Computed values

NaHF2 (space group R-3m), point defect Cd_Na, 1 in 8
functional: r²SCAN
M_tot per cell: 1 μB
max. atomic spin moment ms: 0.377 μB

Ti2CuAl (space group Pmmm), point defect Ti_Cu⁰, 32-atom cell
functional: GGA-PBEsol
electronic density of states near the Fermi level (within about 0.4 eV): 0.959 states/eV per atom

YAlC (space group Cmcm), (110) surface plane, 13.0 Å film
functional: r2SCAN+SOC
electronic density of states near the Fermi level (within about 0.2 eV): 0.445 states/eV per atom

LiCaGaN2 (space group P21/c), (010) surface plane, 13.8 Å film
functional: GGA-PBEsol
E_vac − E_CBM: 2.10 eV